DFT results

HSE06 run on CuBiO₂ (C2/m, No. 12), (010) facet, film thickness 9.0 Å finished: calculated band gap = 2.0 eV
MACE-MPA-0 (machine-learned potential) run on PtAg₃ (I4/mmm, No. 139) finished: bulk modulus = 111 GPa
r2SCAN run on HfFeGa₅ (P4/mmm, No. 123) finished: volume = 16 Å³/atom
HSE06 run on Rh5Co7 (P3m1), Ag substituting for Rh (site 4 of 5), 6.67% Ag (remark: doubtful: the run may have ended in a false, metastable or unconverged electronic or spin state) finished: density of states within about 0.4 eV of the Fermi level = 0.424 states/eV per atom, spin polarisation near the Fermi level = -18.39 %, net spin moment of the cell = 52.52 μB
vdW-DF-cx run on TiRuRhZn, (110) slab, ca. 9 Å thick, outermost rhodium exchanged for iridium finished: work function = 4.4 eV
PBEsol run on RbSc₅Te₇Se (Cm, No. 8) finished: energy of formation = -1.3 eV/atom
PBEsol run on Cu2HgIn2S5 (Cm), (010) surface, 7.9 Å film finished: surface energy = 0.5 J/m2
PBEsol run on HfNbMn2 (Fm-3m), neutral Mn-on-Hf antisite, 32-atom cell finished: density of states within about 0.4 eV of the Fermi level = 0.826 states/eV per atom, spin polarisation near the Fermi level = -28.70 %, largest spin moment on one atom = 2.189 μB
r2SCAN run on MoVTe₄ (Cm, No. 8), isolated sheet, layer count 1 (remark: doubtful) finished: density of states within about 0.2 eV of the Fermi level = 0.413 states/eV per atom
PBEsol run on SrCuAl₂ (R3̄m, No. 166), Zr_Sr center, on 1 of 8 sublattice sites finished: substitution energy = 0.6 eV
r2SCAN run on Sr₂MgRh₄Ge₃ (P4̄m2, No. 115) finished: lattice constant a = 4.244 Å, lattice constant c = 10.51 Å
PET-MAD-S 1.6 (machine-learned potential) run on PdAu₄Ag₄ (I4/mmm, No. 139) (remark: without LO-TO splitting) finished: top optical phonon = 140 cm-1